Calculated properties

When bismuth-site arsenic in BiBrCa4Te2 (#139) (1 out of 5) is calculated with HSE06, the substitution energy is -0.9 eV.